DFT results

HfPdCo [No. 107]
functional: r2SCAN+rVV10
volume: 16 Å³ per atom

AgAuCdSiSe4 [No. 82]
functional: r2SCAN
volume: 26 Å³ per atom

AgCu8 [No. 162], +0.5% uniaxial deformation along [1-100]
functional: PBEsol
volume: 12 Å³ per atom

Hf4CoP [No. 124]
functional: CHGNet 0.3.0 (machine-learned potential)
volume: 18 Å³ per atom

Ba4PtSeI2 [No. 10]
functional: MACE-MPA-0 (machine-learned potential)
volume: 41 Å³ per atom

Sc5In4Ge [No. 123]
functional: PET-OMAD-S (machine-learned potential)
volume: 21 Å³ per atom

MgCdZn4Te6 [No. 156]
functional: HSE06
volume: 31 Å³ per atom

Ga2Al2NP3 [No. 156], -1.5% uniaxial deformation along [0001]
functional: GFN1-xTB (tight binding)
volume: 20 Å³ per atom